formula & space group & system & method & remark & overall energy of reaction per atom etched [eV] \\
\hline
CuCl2 (001) & - & reaction Cu* + 2 Cl* + 2 CH3OH(g) → Cu vacancy + Cu(OCH3)2(g) + 2 HCl(g) at a top Cu atom (originally bonded to 4 Cl), 1.67 nm² surface cell & rev-vdW-DF2//r²SCAN+rVV10 & r2SCAN+rVV10 missed its lab check on which materials etch; a lower magnetic state may exist; its electronic state is in doubt & 4.00 \\
NiCl2 (10-14) & - & reaction Ni* + 2 Cl* + 2 HCOOH(g) → Ni vacancy + Ni(HCOO)2(g) + 2 HCl(g) at a top Ni atom (originally bonded to 5 Cl), 1.44 nm² surface cell & rev-vdW-DF2//r²SCAN+rVV10 & r2SCAN+rVV10 missed its lab check on which materials etch; another spin state is close in energy & 3.42 \\
β-Ga2O3(010) slab with a fluorinated surface holding 11.6 F per nm² & - & reaction Ga* + 3 F* + 2 SiBr4(g) → Ga vacancy + GaFBr2(g) + 2 SiFBr3(g) at a top Ga atom (originally bonded to 3 F and 2 O), 1.37 nm² surface cell & HSE06-D3(BJ)//r²SCAN+rVV10 & r2SCAN+rVV10 missed its lab check on which materials etch; the surface is metastable, as it has a lower form & 2.31 \\
α-AlF3(01-12) at its fivefold site & - & reaction Al* + 3 F* + 2 Sn(acac)2(g) → Al vacancy + AlF(acac)2(g) + 2 SnF(acac)(g) at a top Al atom (originally bonded to 5 F), 1.92 nm² cell & RPBE//r²SCAN+rVV10 & r2SCAN+rVV10 missed its lab check on which materials etch & 1.59 \\
bare bixbyite In2O3(111) & - & reaction In* + 3 HCl(g) + N2H4(g) → In vacancy holding 3 H + InCl3(N2H4)(g) at a top In atom (originally bonded to 5 O), 1.78 nm² cell & RPBE//r²SCAN+rVV10 & not checked against measurements; the last uptake includes an O atom's return to its site & -2.46 \\
fluorinated α-Al2O3(0001) with 10.2 F/nm² & - & reaction Al* + 3 F* + 2 PMe3(g) → Al vacancy + AlF3(PMe3)2(g) at a top Al atom (originally bonded to 3 F and 3 O), for a reconstructed variant of the surface, lateral cell area 1.37 nm² & ωB97M-V//r²SCAN+rVV10 & not checked against measurements; the starting site has a lower form; the surface has many rebuilt forms, and lower ones may exist & 2.46 \\
bulk SrF2 & Fm-3m & etch reaction SrF2(s) + C2H6(g) → SrF(C2H5)(g) + HF(g) & RPBE//r²SCAN+rVV10 & only r2SCAN+rVV10 has a lab check's verdict & 6.15 \\
(10-10) surface of fluorinated wurtzite-type ZnO, 11.9 F atoms/nm² & - & reaction Zn* + 2 F* + 2 Si(CH3)3(OCH3)(g) → Zn vacancy + Zn(OCH3)2(g) + 2 SiF(CH3)3(g) at a top Zn atom (originally bonded to 4 F and 1 O), 1.34 nm² surface cell & r²SCAN+rVV10 & this method missed its lab check on which materials etch; the surface is metastable, as it has a lower form & 2.44 \\
Cu2O in its bulk form & Pn-3m & etch reaction 1/2 Cu2O(s) + Hacnac(g) → Cu(acnac)(g) + 0.5 H2O(g) (acnac = 4-iminopent-2-en-2-olate) & r²SCAN+rVV10 & - & 1.88 \\
a-HfF4 & - & reaction Hf* + 4 F* + 2 HBr(g) → Hf vacancy + HfF2Br2(g) + 2 HF(g) at a top Hf atom (originally bonded to 6 F), 1.39 nm² surface cell & r²SCAN+rVV10 & this method missed its lab check on which materials etch; one site of one small amorphous model & 3.36 \\
bulk HfF4 & C2/c & etch reaction HfF4(s) + 2 Hacac(g) → HfF2(acac)2(g) + 2 HF(g) & rev-vdW-DF2//r²SCAN+rVV10 & only r2SCAN+rVV10 has a lab check's verdict & 1.63 \\
(-111) surface of β-ZrF4 & - & reaction Zr* + 4 F* + 3 CH4(g) → Zr vacancy + ZrF(CH3)3(g) + 3 HF(g) at a top Zr atom (originally bonded to 6 F), 1.80 nm² surface cell & rev-vdW-DF2//r²SCAN+rVV10 & r2SCAN+rVV10 missed its lab check on which materials etch & 9.31 \\
LaF3 (0001) & - & reaction La* + 3 F* + 2 Sn(acac)2(g) → La vacancy + LaF(acac)2(g) + 2 SnF(acac)(g) at a top La atom (originally bonded to 9 F), 1.33 nm² surface cell & ωB97M-V//r²SCAN+rVV10 & r2SCAN+rVV10 missed its lab check on which materials etch & 5.36 \\
HfO2(-111) (monoclinic, chlorinated surface, 9.2 Cl/nm²) & - & reaction Hf* + 4 Cl* + 2 THF(g) → Hf vacancy + HfCl4(THF)2(g) at a top Hf atom (originally bonded to 4 O and 3 Cl), 1.31 nm² surface cell & RPBE//r²SCAN+rVV10 & not checked against measurements; includes the strain of a crowded layer; may include a rearrangement of the surface & -2.92 \\
CoCl2 in its bulk form & R-3m & etch reaction CoCl2(s) + HBr(g) → CoClBr(g) + HCl(g) & r²SCAN+rVV10 & - & 2.17 \\
TiO2 in its bulk form & I41/amd & etch reaction TiO2(s) + 4 CH3OH(g) → Ti(OCH3)4(g) + 2 H2O(g) & rev-vdW-DF2//r²SCAN+rVV10 & only r2SCAN+rVV10 has a lab check's verdict & 0.61 \\
MgF2 (110) & - & reaction Mg* + 2 F* + 2 HNMe2(g) → Mg vacancy + Mg(NMe2)2(g) + 2 HF(g) at a top Mg atom (originally bonded to 5 F), 1.58 nm² surface cell & ωB97M-V//r²SCAN+rVV10 & r2SCAN+rVV10 missed its lab check on which materials etch & 8.83 \\
(0001) surface of ruthenium with one adatom & - & reaction Ru* + 2 CO(g) → Ru(CO)2(g) at the added Ru atom (originally bonded to 3 Ru), 1.57 nm² surface cell & rev-vdW-DF2//r²SCAN+rVV10 & not checked against measurements; its electronic state is in doubt & 0.78 \\
a-AlOF & - & reaction Al* + 3 F* + Ga(NMe2)3(g) → Al vacancy + AlF2(NMe2)(g) + GaF(NMe2)2(g) at a top Al atom (originally bonded to 4 F and 2 O), for a reconstructed variant of the surface, lateral cell area 1.39 nm² & r²SCAN+rVV10 & this method missed its lab check on which materials etch; one site of one small amorphous model & 5.74 \\
bulk Co crystal & P63/mmc & etch reaction Co(s) + 2 CO(g) → Co(CO)2(g) & r²SCAN+rVV10 & - & 1.07 \\
fluorinated monoclinic ZrO2(-111), with 18.0 F per nm² & - & reaction Zr* + 4 F* + 3 Zn(C2H5)2(g) → Zr vacancy + ZrF(C2H5)3(g) + 3 ZnF(C2H5)(g) at a top Zr atom (originally bonded to already come out onto the surface, 6.4 Å from its site, and has 6 F), in a rebuilt form of the surface, 1.33 nm² cell & r²SCAN+rVV10 & this method missed its lab check on which materials etch; the surface has many rebuilt forms, and lower ones may exist; the surface is metastable, as it has a lower form & 6.17 \\
a-GaF3 & - & reaction Ga* + 3 F* + 3 Sn(acac)2(g) → Ga vacancy + Ga(acac)3(g) + 3 SnF(acac)(g) at a top Ga atom (originally bonded to 5 F), 1.39 nm² surface cell & HSE06-D3(BJ)//r²SCAN+rVV10 & r2SCAN+rVV10 missed its lab check on which materials etch; one site of one small amorphous model & 0.93 \\
(111) surface of copper with one adatom & - & reaction Cu* + 2 H(Me2amd)(g) → Cu(Me2amd)2(g) + H2(g) (Me2amd = N,N'-dimethylacetamidinate) at the added Cu atom (originally bonded to 3 Cu), 1.37 nm² surface cell & RPBE//r²SCAN+rVV10 & not checked against measurements & 1.34 \\
SnF4 in its bulk form & I4/mmm & etch reaction SnF4(s) + 3 CH4(g) → SnF(CH3)3(g) + 3 HF(g) & ωB97M-V//r²SCAN+rVV10 & only r2SCAN+rVV10 has a lab check's verdict & 3.80 \\
MgCl2 in its bulk form & R-3m & etch reaction MgCl2(s) + Hhfac(g) → MgCl(hfac)(g) + HCl(g) & RPBE//r²SCAN+rVV10 & only r2SCAN+rVV10 has a lab check's verdict & 0.98 \\
ZnF2 in its bulk form & P42/mnm & etch reaction ZnF2(s) + 2 HI(g) → ZnI2(g) + 2 HF(g) & r²SCAN+rVV10 & - & 1.01 \\
fluorinated m-ZrO2(-111), F areal density 18.0 × 10¹⁴ cm⁻² & - & reaction Zr* + 4 F* + pyridine(g) → Zr vacancy + ZrF4(py)(g) (py = pyridine) at a top Zr atom (originally bonded to already come out onto the surface, 6.4 Å from its site, and has 6 F), for a reconstructed variant of the surface, lateral cell area 1.33 nm² & RPBE//r²SCAN+rVV10 & not checked against measurements; the surface has many rebuilt forms, and lower ones may exist; the surface is metastable, as it has a lower form & 0.26 \\
bulk ScF3 & Pm-3m & etch reaction ScF3(s) + 2 CH3OH(g) → ScF(OCH3)2(g) + 2 HF(g) & rev-vdW-DF2//r²SCAN+rVV10 & only r2SCAN+rVV10 has a lab check's verdict & 4.25 \\
(111) surface of β-PbF2 & - & reaction Pb* + 2 F* + Al(CH3)3(g) → Pb vacancy + PbF(CH3)(g) + AlF(CH3)2(g) at a top Pb atom (originally bonded to 7 F), 1.35 nm² surface cell & HSE06-D3(BJ)//r²SCAN+rVV10 & r2SCAN+rVV10 missed its lab check on which materials etch; the vacancy's form may be peculiar to r2SCAN+rVV10 & 2.61 \\
BaF2 (111) & - & reaction Ba* + 2 F* + 2 PEt3(g) → Ba vacancy + BaF2(PEt3)2(g) at a top Ba atom (originally bonded to 7 F), 1.48 nm² surface cell & HSE06-D3(BJ)//r²SCAN+rVV10 & not checked against measurements & 4.49 \\